DFT results

| formula | case | theory | remark | result |
|---|---|---|---|---|
| surface reaction CH$_3$CH$_2$I(ads) → CH$_3$CHI(ads) + H(ads) on Ir(111) precovered with 1.9 ethylcyclopentadienyl groups per nm² | 1.61 nm² cell | RPBE//rev-vdW-DF2 | any barrier to entering the layer is left out; a reactant or product has no intact minimum | apparent activation energy relative to the gas-phase reactant 1.63 eV |
| reaction Mo(CH2CHCH2)Cp(CO)2* → Mo(CH2CHCH2)(CO)2* + (Cp)* on Mo(321) precovered with 1.8 (Cp) per nm² | 1.67 nm² cell | RPBE//rev-vdW-DF2 | the barrier may be far too high, as the path may not begin at the reactant's lowest pose; a lower path, on which other bonds change too, may exist; only an estimate, as no saddle converged | apparent activation energy relative to the gas-phase reactant 3.58 eV |
| dissociation of adsorbed N$_2$H$_4$ into 2 adsorbed NH$_2$ on Rh(111) at a Cp precoverage of 1.3 nm⁻² | 1.57 nm² cell | RPBE//rev-vdW-DF2 | any barrier to entering the layer is left out | apparent activation energy relative to the gas-phase reactant -0.03 eV |
| elementary step RuCl2(CO)3* → RuCl2(CO)2* + CO* over Ru(0001) in the presence of 7.9 preadsorbed NH species per nm² | 1.02 nm² surface supercell | optB88-vdW//rev-vdW-DF2 | the same calculation in rev-vdW-DF2 missed its lab check on clean surfaces' barriers; the barrier may be too high, as the path starts above the reactants' lowest state; the layer rearranges into a higher form than its reference, and a lower one may exist | apparent activation energy relative to the gas-phase reactant -2.93 eV; TS energy shift, covered minus clean surface, gas-referenced 1.62 eV |
| reaction Ru(dmbd)(CO)3* → Ru(CH3C(CH2)C(CH2)CH2)(CO)3* + H* on Al-terminated RuAl(100) precovered with 6.2 CH3 per nm² | 1.61 nm² cell, dmbd: 2,3-dimethylbutadiene | RPBE//rev-vdW-DF2 | the barrier may be too high, as the path starts above the reactants' lowest state | apparent activation energy relative to the gas-phase reactant 4.83 eV |
| reaction SiH3Cl* → SiH2Cl* + H* on Si-terminated PtSi(011) (axes b < a < c) precovered with 3.8 CH3 per nm² | 1.58 nm² cell | rev-vdW-DF2 | this method missed its lab check on clean surfaces' barriers; any barrier to entering the layer is left out | apparent activation energy relative to the gas-phase reactant -0.13 eV |
| formation of SiH$_3$* and iPr-amd* from SiH$_3$N(C(CH$_3$)(NCH(CH$_3$)$_2$))(CH(CH$_3$)$_2$)* on the CoSi$_2$(110) surface terminated by Co and Si atoms | iPr-amd: N,N'-diisopropylacetamidinate | r2SCAN+rVV10//rev-vdW-DF2 | the same calculation in rev-vdW-DF2 missed its lab check; the path may rise further; it probably has a faster way to split; only an estimate, as no saddle converged | apparent activation energy relative to the gas-phase reactant -0.98 eV |
| dissociation of adsorbed Nb(CH$_3$)$_3$Cl$_2$ into Nb(CH$_2$)(CH$_3$)$_2$Cl$_2$* and H* on Si-terminated NbSi$_2$(10$\bar{1}$2) bearing 6.5 CH$_3$ per nm² | 1.53 nm² cell | r2SCAN+rVV10//rev-vdW-DF2 | the same calculation in rev-vdW-DF2 missed its lab check on clean surfaces' barriers; the barrier may be far too high, as the path may not begin at the reactant's lowest pose; the saddle has no imaginary mode on a rigid slab; the surface itself rearranges; the layer rearranges into a higher form than its reference, and a lower one may exist; may include a further rebuilding of the surface | apparent activation energy relative to the gas-phase reactant 0.62 eV |
| SiH$_3$Cl(ads) → SiH$_2$Cl(ads) + H(ads) on WSi$_2$(112) (tetragonal, Si termination, Cl precoverage 8.0 nm⁻²) | 1.24 nm² cell | RPBE//rev-vdW-DF2 | the layer has a lower arrangement that the search missed; the surface itself rearranges; the layer rearranges into a higher form than its reference, and a lower one may exist; may include a further rebuilding of the surface | apparent activation energy relative to the gas-phase reactant 2.42 eV |
| reaction Ti(N(CH3)2)2Cl2* → Ti(CH3NCH2)(N(CH3)2)Cl2* + H* on Si-terminated C54-TiSi2(111) precovered with 3.7 N(CH3)2 per nm² | 1.36 nm² cell | RPBE//rev-vdW-DF2 | - | apparent activation energy relative to the gas-phase reactant 2.09 eV |
| reaction Si2Cl6* → 2 SiCl3* on Ni/Si-terminated NiSi(111) precovered with 7.8 Ni per nm² | 1.16 nm² cell | optB88-vdW//rev-vdW-DF2 | the same calculation in rev-vdW-DF2 missed its lab check on clean surfaces' barriers; the path may rise further; only an estimate, as no saddle converged; the top lies below the separated reactants or products | apparent activation energy relative to the gas-phase reactant -1.23 eV |